| formula | symmetry | case | functional | result |
|---|---|---|---|---|
| intermetallic NbPtZn | P-6m2 | - | GAM | ρλ figure of merit for basal-plane transport 17.90 10⁻¹⁶ Ω m²; out-of-plane (c-axis) ρλ product 6.925 10⁻¹⁶ Ω m² |
| intermetallic CaCu2In | P4/mmm | - | r²SCAN | ρλ figure of merit for basal-plane transport 12.50 10⁻¹⁶ Ω m²; out-of-plane (c-axis) ρλ product 6.211 10⁻¹⁶ Ω m² |
| intermetallic RuCd2 | I4/mcm | - | r²SCAN | ρλ figure of merit for basal-plane transport 13.54 10⁻¹⁶ Ω m²; out-of-plane (c-axis) ρλ product 6.690 10⁻¹⁶ Ω m² |
| intermetallic MoPd2 | I4/mmm | on the lattice of TaPd2 | r²SCAN | ρλ figure of merit for basal-plane transport 20.77 10⁻¹⁶ Ω m²; out-of-plane (c-axis) ρλ product 15.21 10⁻¹⁶ Ω m² |
| ZrZn2Ga | I4/mmm | on the lattice of ZrAu2Ga | GGA-PBEsol | ρλ figure of merit for basal-plane transport 13.31 10⁻¹⁶ Ω m²; out-of-plane (c-axis) ρλ product 9.364 10⁻¹⁶ Ω m² |
| yttrium cobalt palladium carbide Y2CoPdC | P4/mmm | - | GGA-PBEsol | ρλ figure of merit for basal-plane transport 19.66 10⁻¹⁶ Ω m²; out-of-plane (c-axis) ρλ product 7.602 10⁻¹⁶ Ω m²; νH 0.299; polycrystalline longitudinal sound velocity 5.467 km/s; transverse wave speed cT in a polycrystalline solid 2.929 km/s; elastic Debye temperature θD 377.5 K |
| intermetallic Ti3W2Al | P4/mmm | - | GGA-PBEsol | ρλ figure of merit for basal-plane transport 5.789 10⁻¹⁶ Ω m²; out-of-plane (c-axis) ρλ product 32.00 10⁻¹⁶ Ω m²; νH 0.331; polycrystalline longitudinal sound velocity 5.117 km/s; transverse wave speed cT in a polycrystalline solid 2.574 km/s; elastic Debye temperature θD 343.1 K |
| intermetallic Ti2NbZn3 | P4/mmm | - | GGA-PBEsol | ρλ figure of merit for basal-plane transport 6.972 10⁻¹⁶ Ω m²; out-of-plane (c-axis) ρλ product 22.01 10⁻¹⁶ Ω m²; νH 0.321 |
| intermetallic TiCuRhGa | I-4m2 | on the lattice of TiIrRhGa | GGA-PBEsol | ρλ figure of merit for basal-plane transport 13.21 10⁻¹⁶ Ω m²; out-of-plane (c-axis) ρλ product 18.62 10⁻¹⁶ Ω m² |
| hafnium niobium carbide HfNbC2 | P-6m2 | - | GGA-PBEsol | ρλ figure of merit for basal-plane transport 25.24 10⁻¹⁶ Ω m²; out-of-plane (c-axis) ρλ product 8.587 10⁻¹⁶ Ω m² |
| Sc2N | I41/amd | - | GGA-PBEsol | ρλ figure of merit for basal-plane transport 15.06 10⁻¹⁶ Ω m²; out-of-plane (c-axis) ρλ product 13.05 10⁻¹⁶ Ω m²; νH 0.228; polycrystalline longitudinal sound velocity 7.792 km/s; transverse wave speed cT in a polycrystalline solid 4.627 km/s; elastic Debye temperature θD 611.4 K |
| Ca2AuMg | P4/mmm | on the lattice of Ca2AuAg | GGA-PBEsol | ρλ figure of merit for basal-plane transport 11.77 10⁻¹⁶ Ω m²; out-of-plane (c-axis) ρλ product 10.17 10⁻¹⁶ Ω m² |
| calcium zinc silicide CaZnSi2 | R-3m | on the lattice of CaZnGa2 | GGA-PBEsol | ρλ figure of merit for basal-plane transport 8.939 10⁻¹⁶ Ω m²; out-of-plane (c-axis) ρλ product 30.03 10⁻¹⁶ Ω m² |
| NiSeTe | P3m1 | - | r²SCAN | ρλ figure of merit for basal-plane transport 17.05 10⁻¹⁶ Ω m²; out-of-plane (c-axis) ρλ product 16.55 10⁻¹⁶ Ω m² |
| intermetallic ZrRuAg2 | P4/mmm | - | GGA-PBEsol | ρλ figure of merit for basal-plane transport 53.59 10⁻¹⁶ Ω m²; out-of-plane (c-axis) ρλ product 37.58 10⁻¹⁶ Ω m²; νH 0.306; polycrystalline longitudinal sound velocity 5.083 km/s; transverse wave speed cT in a polycrystalline solid 2.688 km/s; elastic Debye temperature θD 351.8 K |
| intermetallic MoPt3 | P4/mmm | - | r²SCAN | ρλ figure of merit for basal-plane transport 5.336 10⁻¹⁶ Ω m²; out-of-plane (c-axis) ρλ product 11.33 10⁻¹⁶ Ω m² |